Computed values

## Ta₂Nb₄C₃ (C2/m), C2/m order with 44% unlike pairs
MACE-MPA-0 (machine-learned potential) results
average volume per atom: 14.0 Å³/atom